Simulation summary

* KSiF5 (P42/mmc): PBE E_f -3.1 eV atom⁻¹
* ScMnBe (P4_122): r2SCAN E_f -0.1 eV atom⁻¹
* CsLiBe2As2 (P-3m1): r2SCAN+rVV10 E_f -0.5 eV atom⁻¹
* ferroelectric CsH2PO4: r2SCAN E_f -2.0 eV atom⁻¹ [observed: CsH2PO4 (P21/m): formation enthalpy -374 kcal/mol (298 K)]
* La3Sb (Pm-3m): r2SCAN E_f -0.7 eV atom⁻¹
* PSI3 (P2_1/m): r2SCAN+D4 E_f -0.1 eV atom⁻¹
* NaY2InTe4 (C2/m): HSEsol E_f -1.3 eV atom⁻¹
* Sr3MnAsF5 (P4/nmm): r2SCAN+U E_f -3.4 eV atom⁻¹
* LuHgF3 (Pm-3m): r2SCAN+rVV10 E_f -3.3 eV atom⁻¹
* CsLiMoO4 (F-43m): r2SCANh E_f -2.3 eV atom⁻¹
* Al3BO6 (Pmn2_1): r2SCAN+U E_f -3.2 eV atom⁻¹
* Rb2SrP4O12 (I-4): r2SCAN E_f -2.6 eV atom⁻¹
* SrCoZnIn4 (P4/mmm): r2SCAN E_f -0.1 eV atom⁻¹
* Ti2CoCu3In2 (Pn-3m): r2SCAN E_f -0.2 eV atom⁻¹
* ZnTe (F-43m): HSE06 E_f -0.6 eV atom⁻¹ [observed: formation enthalpy -28.1 kcal/mol (298 K)]
* NiGaSiH (I4/mmm): r2SCAN E_f 0.0 eV atom⁻¹